First-principles data

| Formula | Functional | Remark | Activation barrier from the separately adsorbed reactants [eV] |
|---|---|---|---|
| the reaction SiCl* + H* → HCl* + Si* on Si-terminated TiSi(210) (axes b < c < a) | RPBE//rev-vdW-DF2 | only an estimate, as no saddle converged | 1.48 |